First-principles data

clean Si(100)-p(2×2) with buckled dimers, surface Si atom (bonded to 3 Si, and to Si of the adsorbate; 0.4 Å below the adsorbate-free surface's top heavy atom) beside reacted SiH2I2 (split into H2ISi (on Si) and I (on Si)), at a coverage of 0.85/nm² | r2SCAN ΔSCF on r2SCAN+rVV10 geometries (remark: its lab check passed, but had no case like this; other products may be lower) | core-level Si 2p3/2 binding energy (from the vacuum level of the adsorbate-free surface, calibrated to one measured line) 104.64 eV | core-level Si 2p3/2 binding-energy shift (relative to the substrate's own line) 0.39 eV | initial-state part of the Si 2p3/2 shift (relative to the substrate's own line) 0.31 eV | final-state (screening) part of the Si 2p3/2 shift (relative to the substrate's own line) 0.08 eV
bare CoSi2(111), ending in a Si-Co-Si trilayer, surface Si atom (bonded to 3 Co and Si, and to W of the adsorbate; level with the adsorbate-free surface's top heavy atom; one of 2 alike) beside reacted W(CO)6 (split into C5O5W (on Co and Si) and CO (on Co)), coverage 0.91 per nm² | r2SCAN ΔSCF on r2SCAN+rVV10 geometries (remark: its lab check passed, but had no case like this; other products may be lower) | core-level Si 2p3/2 binding energy (from the Fermi level, calibrated to one measured line) 98.87 eV | core-level Si 2p3/2 binding-energy shift (relative to the substrate's own line) -0.51 eV | initial-state part of the Si 2p3/2 shift (relative to the substrate's own line) -0.25 eV | final-state (screening) part of the Si 2p3/2 shift (relative to the substrate's own line) -0.26 eV
clean (010) face of orthorhombic NiSi (Pnma, shortest axis b), Si atom (in Cl3Si; bonded to 3 Cl, and to Si of the surface) of reacted SiCl4 (split into Cl3Si (on Ni and Si) and Cl (on Si)), at a coverage of 0.89/nm² | PBEsol ΔSCF on r2SCAN+rVV10 geometries (remark: its lab check passed, but had no case like this; the thin slab distorts; the surface is metastable, as it has a lower form; other products may be lower) | core-level Si 2p3/2 binding energy (from the Fermi level, calibrated to one measured line) 101.86 eV | core-level Si 2p3/2 binding-energy shift (relative to the substrate's own line) 2.09 eV
am-SiO2 with a surface OH concentration of 4.1 per nm², Si atom (in SiH2; bonded to 2 H, and to 2 O of the surface) of the adsorbed product of the step O-H* + O-SiH2I* → (O)2SiH2* + HI (earlier: SiH2I2 binds at O-H and loses I as HI), at a coverage of 0.69/nm² | PBEsol ΔSCF on r2SCAN+rVV10 geometries (remark: its lab check passed, but had no case like this; one small patch, and a learned potential made the glass; the surface is metastable, as it has a lower form; the product may have lower forms) | core-level Si 2p3/2 binding energy (from the vacuum level of the adsorbate-free surface, calibrated to one measured line) 108.06 eV | core-level Si 2p3/2 binding-energy shift (relative to the substrate's own line) -0.53 eV